Computed values

[DFT-r2SCAN] (301)-oriented Ti4Ga5 surface (I4/mmm): workfunction = 4.50 eV
[DFT-r2SCAN] (110)-oriented FeNi8 surface (I4/mmm): workfunction = 4.78 eV
[DFT-r2SCAN] ZrTi2Sb (P42/mmc), (001) surface: workfunction = 3.28 eV
[DFT-r2SCAN] (101)-oriented MnFeGa surface (Pnma): workfunction = 4.23 eV
[r2SCAN+rVV10] (11-26)-oriented Nb2VB6 surface (P6/mmm): workfunction = 4.47 eV
[DFT-r2SCAN] (301)-oriented Nb7Mo2 surface (Immm): workfunction = 4.53 eV
[r2SCAN+rVV10] (01-11)-oriented Rh7Ir2 surface (P-3m1): workfunction = 5.11 eV
[DFT-r2SCAN] (01-12)-oriented ThHf2Co9 surface (R-3m): workfunction = 4.21 eV